DFT results

| crystal | symmetry | system | method | remark | result |
|---|---|---|---|---|---|
| an extra Ca atom in amorphous Ga2O3 | - | charge +2, mean over cells | r²SCAN | a learned potential made the glass | Ca Bader charge, initial configuration of migration 1.63 e; net spin moment at the start of migration 0.0 μB; closest-atom distance from Ca at the starting site for migration 2.23 angstrom; strain energy of the amorphous host at the initial state of the hop 2.28 eV |
| Mo<sub>3</sub>Si (trimolybdenum silicide) | Pm-3n, no. 223 | vacancy-mediated migration of Ca, on Mo's site, paired with a vacancy of Mo | r²SCAN | - | net Bader charge of the Ca atom in the transition state 1.06 e; transition-state calcium magnetic moment 0 μB; relaxation volume at the saddle point 5.7 Å3; shortest Ca-Mo interatomic distance at the saddle point 2.51 angstrom; shortest Ca-Si interatomic distance at the saddle point 2.77 angstrom |